Simulation summary

Crystal	Symmetry	Method	Result
NaNbSeS	#186	r2SCAN	electron band mass 0.63 m₀
Sc5Pt6Sn	Immm	r2SCAN	ΔH_f -1.20 eV per atom
KNaGeF6	#62	HSE06	calculated minimum direct band gap 8.63 eV; calculated energy gap including spin-orbit interaction 8.63 eV
silver rhodium fluoride (Ag3RhF7)	#8	r2SCAN	m(Rh) 0.22 μB